InVO3 (R3c), -3.6% uniaxial strain along [0001] / LAK / electronic DOS in a window of about ±0.2 eV centered on the Fermi energy: 0.129 states/eV per atom / spin polarization ratio near the Fermi energy: 98.85 % / max. atomic spin moment ms: 1.826 μ_B
KLaRu₂Se₆ (P4/mmm) / DFT-PBE (remark: doubtful) / electronic DOS in a window of about ±0.2 eV centered on the Fermi energy: 1.046 states/eV per atom
MgRuP2 (R3m) / PW91 / electronic DOS in a window of about ±0.2 eV centered on the Fermi energy: 0.872 states/eV per atom / ⟨vF⟩: 3.349 10⁵ m/s
Co2PtPd2Ni3 (Pmm2) / DFT-PBEsol / electronic DOS in a window of about ±0.2 eV centered on the Fermi energy: 1.442 states/eV per atom / spin polarization ratio near the Fermi energy: -73.73 % / max. atomic spin moment ms: 1.870 μ_B
TaWCo₆ (P-6m2) / DFT-PBE / electronic DOS in a window of about ±0.2 eV centered on the Fermi energy: 0.942 states/eV per atom
HgCdSeTe (Amm2) / DFT-PBE / electronic DOS in a window of about ±0.2 eV centered on the Fermi energy: 0.223 states/eV per atom / ⟨vF⟩: 7.238 10⁵ m/s
Sb (antimony) (Pm-3m) / SCAN (remark: doubtful) / electronic DOS in a window of about ±0.2 eV centered on the Fermi energy: 0.469 states/eV per atom
CrTiN₂ (P4/mmm) / DFT-PBE / electronic DOS in a window of about ±0.2 eV centered on the Fermi energy: 0.345 states/eV per atom / ⟨vF⟩: 5.383 10⁵ m/s / spin polarization ratio near the Fermi energy: -13.71 % / Voigt–Reuss–Hill shear modulus: 166.3 GPa / VRH-averaged elastic modulus E: 411.6 GPa / C11: 499.8 GPa